First-principles data

Formula & Space group & System & Functional & Remark & Electron effective mass [m₀] & lab value \\
\hline
MgZn$_{5}$O$_{6}$ & Cm & +0.8% isotropic strain within the (001) plane & PBE & - & 0.18 & - \\
Al4NPAs2 & I-4 & - & PBE+D4 & - & 0.22 & - \\
KBeN & Cmce & - & vdW-DF2 & - & 0.42 & - \\
trigonal selenium & P3$_{1}$21 & under uniaxial strain of +1% in the [11$\bar{2}$0] direction & GLLB-SC & - & 0.23 & - \\
NaLaHf$_{2}$O$_{6}$ & Imm2 & - & r2SCAN & doubtful & 0.97 & - \\
Ge$_{2}$N$_{2}$O & Cmc2$_{1}$ & +0.5% isotropic strain within the (001) plane & PW91 & - & 0.33 & - \\
Zr4TiO10 & Immm & - & r2SCAN & doubtful & 2.19 & - \\
BiSbSe$_{3}$ & - & nanosheet & PBE & - & 0.12 & - \\
Pb2HfTiO6 & P4mm & - & PBE+U & - & 0.33 & - \\
ScGaAl$_{2}$N$_{4}$ & P$\bar{4}$2m & - & rVV10 & - & 0.30 & - \\
Na2CO3 & C2/m & +3.6% biaxial strain in the (100) plane & revPBE+D3(BJ) & - & 0.63 & - \\
otavite (cadmium carbonate) & - & (0001) biaxial strain, ε$_{∥}$ = +4.5%, ε$_{⊥}$ = 0 & PBEsol & - & 0.51 & - \\
W$_{2}$Mo$_{2}$Se$_{7}$Te & P3m1 & -4.5% isotropic strain within the (0001) plane & GLLB-SC & - & 0.40 & - \\
Ca$_{2}$Mg$_{4}$PBi$_{3}$ & Cm & - & PBE & - & 0.07 & - \\
rock salt sodium bromide & - & - & revPBE+D3(BJ) & - & 0.33 & - \\
lithium formate monohydrate (LiCH$_{3}$O$_{3}$) & - & -0.5% isotropic strain within the (001) plane & PBE+D3(BJ) & doubtful & 3.04 & - \\
Hf3Zr2S10 & - & sheet, +1.5% uniaxial strain along a shortest lattice vector, other dimensions held & PBEsol & doubtful & 0.49 & - \\
CaGaGeH & P3m1 & - & WC & - & 0.21 & - \\
Sr$_{2}$SnZrO$_{6}$ & Fm$\bar{3}$m & - & WC & - & 0.38 & - \\
Ga$_{3}$Al$_{2}$InN$_{6}$ & P31m & - & LAK & - & 0.23 & - \\
SiO2 & P6222 & -0.5% uniaxial strain along [0001] & PBE+D3 & - & 0.53 & SiO2 (amorphous): electron mass 0.5 m_e (film, tunnelling effective mass, thermally grown thin oxide, Fowler-Nordheim tunnelling) \\
ordered W$_{0.5}$Mo$_{0.5}$S$_{2}$ & - & nanosheet, in-plane ε$_{xx}$ = ε$_{yy}$ = +0.75% & GLLB-SC & - & 0.37 & - \\
GeSi$_{2}$O$_{6}$ & C2 & under uniaxial strain of +1.6% in the [100] direction & PBEsol & - & 0.53 & - \\
SbScSe2Te & R3m & - & LDA & - & 0.52 & - \\
InGaO$_{3}$ II & - & at 6 gigapascals & LDA & - & 0.21 & - \\
B-Ta2O5 & C2/c & +1.5% biaxial strain in the (010) plane & r2SCAN & doubtful & 2.16 & - \\
Ba$_{2}$ScTaO$_{6}$ & Pmm2 & under uniaxial strain of -1.5% in the [100] direction & rSCAN & - & 0.69 & - \\
Sn$_{2}$Ge$_{3}$SiN$_{8}$ & C2 & - & PBE & - & 0.18 & - \\
AlNO$_{4}$ & P3$_{1}$21 & - & r2SCAN & - & 0.57 & - \\
Pb2GeSiO8 & C2/m & on the lattice of Sn2GeSiO8 & mBJ & - & 0.29 & - \\
H$_{4}$MgCdO$_{4}$ & - & nanosheet, in-plane ε$_{xx}$ = ε$_{yy}$ = +1% & PBE & - & 0.50 & - \\
zinc blende indium phosphide & - & under uniaxial strain of -0.75% in the [110] direction & r2SCAN & - & 0.08 & unstrained InP (cubic, F-43m): electron mass 0.08 m_e \\